Simulation summary

## cubic GaSb (space group No. 216), antiphase boundary with (110) as its boundary plane, biaxially stretched by 2% in the plane
HSE06 on r²SCAN geometries results
remark: not checked against measurements; the cell has little or no gap
fault energy per unit area: 197 mJ/m²